HInO₂ in No. 31
functional: DFT (PBE)
remark: doubtful
hole mass (harmonic mean over directions): 0.996 m_e

ScVSiGe in No. 26
functional: rVV10
calculated band gap: 0.00 eV